Q: What does r2SCAN with HSE06 band edges give for an O-for-As substitution in tetragonal BeGeAs2 (space group I-42d)?
A: The unpaired electrons (charge 0) is 1, the unpaired electrons (charge -1) is 0.00 and the unpaired electrons (charge -2) is 1.

Task: estimate the r2SCAN with HSE06 band edges result for a missing Ca atom in rhombohedral calcium nickel oxide (Ca4NiO6) (space group R-3c) (crystallographic site 6a located at 0, 0, 0.25) (remark: further charges may be stable).
Answer: unpaired electrons (charge +2) 0.00, unpaired electrons (charge 0) 0.00, unpaired electrons (charge -1) 1 and unpaired electrons (charge -2) 0.00